DFT results

When TiZr2C2 [Immm, no. 71] is calculated with PBEsol, the density of states N(E) averaged over approximately EF ± 0.2 eV is 0.509 states/eV per atom.